ωB97M-V without VV10//ωB97X-D3(BJ) predicts that gaseous SbEtCl2 (name: dichloro(ethyl)antimony) (remark: not checked against measurements) has a mean static electronic polarizability of 14.1 Å³. ωB97M-V//ωB97X-D3(BJ) predicts that the gas-phase dissociation RuH(PF3)2⁻ → RuH(PF3)⁻ + PF3 (remark: not checked against measurements; far from the other functionals) has a dissociation energy at 0 K of 2.33 eV. PBEsol on rescaled r²SCAN geometries gives the Ti-O complex (substitutional Ti and off-center substitutional O on two Ir sites) in Ir (Fm-3m) (4.56 Å pair in a 108-site cell, parent sites 3.85 Å apart, no host atom common to both first shells, O–Ir coordination number 3) (remark: the same calculation in r2SCAN missed its lab check on indium's pairs in Cu and Ag; may include binding to the vacancy beside O; the interaction reaches far, so further shells and periodic images may matter) a binding energy (positive if they attract) of -0.158 eV. transition-state theory on ωB97M-V//r²SCAN+rVV10 gives B2H6 adsorbed on Si(100)-(2×1), with one H on each dimer atom (1.18 nm² cell, gas at 10 Pa) (remark: not checked against measurements) a log10 of the equilibrium fractional coverage by the intact molecule, ignoring reactions (250 °C) of -8.3. DFT-r2SCAN gives a Zn atom (bonded to 4 O; 2.45 Å from the defect) at interstitial H (charge +1; as a hydroxyl; nearest metals Zn at 2.4 Å, Zn at 2.6 Å, Zn at 2.6 Å, In at 2.7 Å and Zn at 2.8 Å) in amorphous ternary oxide containing indium and zinc in a mole ratio of 1 to 2 (remark: not checked against measurements; a learned potential made the glass; without the cell's charged background, about 0.2 eV higher per unit of positive charge; with the core hole its sign may differ) an initial-state Zn 1s binding-energy shift (relative to its element's mean in the defect-free film) of 0.43 eV and an initial-state Zn 1s binding-energy shift (relative to the same atom without the defect) of 0.23 eV. r²SCAN+rVV10 gives Hf0.5Zr0.5O2:Ca (Pca2₁, 3.12% cation-site substitution, 1.56% of O sites vacant for charge balance) ((001) epitaxial film, +1% biaxial strain, alloy modeled by one Zr16Hf15CaO63 SQS, polarization reversal of 32 formula units along the lowest path found without constraints) a volume per cation site (at the transition state) of 34.35 Å³ and a computed band gap (at the transition state) of 4.05 eV. rev-vdW-DF2//PBE0-D3(BJ) predicts that the gas-phase reaction SiCl2(CH3)2 → SiCl2CH3 + CH3 (remark: not checked against measurements) has a reaction enthalpy at 298 K of 368.8 kJ/mol. ωB97M-V//r²SCAN+rVV10 gives the reaction O-H* + SiH3Cl → O-SiH2Cl* + H2 on a-Al2O3 (7.2 OH/nm²) (1.11 nm² of surface per supercell) (remark: r2SCAN+rVV10 missed its lab check on barriers; a higher saddle may lie on the way; includes a surface proton's move; one patch of a glass that a learned potential made; other bonds change too; the slab has a lower form) an activation barrier (from the adsorbed state) of 1.33 eV. r²SCAN-D4//ωB97X-D3(BJ) predicts that the gas-phase dissociative ionization e⁻ + Ge2H4 → GeH2⁺ (as loosely held pieces) + GeH2 + 2 e⁻ (parent molecule: digermene) (remark: not checked against measurements) has a thermochemical threshold energy at 0 K of 11.02 eV. RPBE//r²SCAN+rVV10 gives the reaction O-H* + MoOF4 → O-MoF4(OH)* on TiN(111) with θ(O) = 1 at the next N sites and θ(H) = 1/3 on top of the O (0.93 nm² of surface per supercell) (remark: r2SCAN+rVV10 missed its lab check on barriers) a transition-state energy (relative to the separated reactants) of 0.18 eV. CCSD(T)//ωB97X-D3(BJ) gives electron-impact cracking of MoSF4 gas to MoSF3⁺ + F + 2e⁻ (remark: not checked against measurements; some of this molecule's thresholds have a large triples correction) a thermochemical threshold energy at 0 K of 12.94 eV. r²SCAN on HSE06 geometries predicts that P on O's site in monoclinic HfO2 (P21/c) (charge +2, spin 1/2, on the O site with 3 Hf at a mean 2.08 Å, about C1 symmetry, nucleus: P with 1 O at 1.69 Å and 3 Hf at 2.50 to 2.82 Å, part of the defect and with the most spin) (remark: this charge is never the stable one; the isotropic part lacks core polarization) has an isotropic ³¹P hyperfine coupling a of 337 MHz and an axial ³¹P hyperfine coupling b (A∥ = a + 2b) of 224 MHz.